- InAlO3 (No. 8), -3% biaxial strain parallel to (001), zero out-of-plane strain: DFT-PBEsol average nearest-neighbor distance ⟨dNN⟩ 1.884 Å, minimum first-shell coordination distance d_min of O 1.759 Å, d_max from O to its first coordination shell 2.188 Å
- Lu2Ge2O7 (Fd-3m), on the lattice of Lu2Zr2O7: DFT-PBEsol average nearest-neighbor distance ⟨dNN⟩ 2.068 Å, mean bond length between the Ge site and its 6 nearest neighbours 2.003 Å
- VSe2 (No. 164), +2.25% biaxial strain parallel to (0001), zero out-of-plane strain: PBE+D3(BJ) average nearest-neighbor distance ⟨dNN⟩ 2.487 Å, minimum first-shell coordination distance d_min of Se 2.487 Å, d_max from Se to its first coordination shell 2.487 Å
- WP2 (C2/m), +1% biaxial strain in the (010) plane, other dimensions held: DFT-PBEsol average nearest-neighbor distance ⟨dNN⟩ 2.399 Å, minimum first-shell coordination distance d_min of W 2.479 Å, d_max from W to its first coordination shell 3.151 Å